* rearranged form of bare β-Si3N4(0001), one impact of a neutral 25 eV Br atom, incident along the normal, on a line that passes 1.78 Å from N 0.8 Å below the top and 0.46 Å from Si 1.9 Å below the top, slab at 0 K, depths below the host's highest atom, negative above it: r²SCAN molecular dynamics (remark: one trajectory, not a mean) instantaneous slab kinetic energy (t = 1.2 fs) 0.00 eV, instantaneous slab kinetic energy (t = 9.2 fs) 0.01 eV, instantaneous slab kinetic energy (t = 17.2 fs) 0.07 eV, instantaneous slab kinetic energy (t = 25.2 fs) 0.24 eV, instantaneous slab kinetic energy (t = 34.8 fs) 2.10 eV, instantaneous slab kinetic energy (t = 37.4 fs) 4.17 eV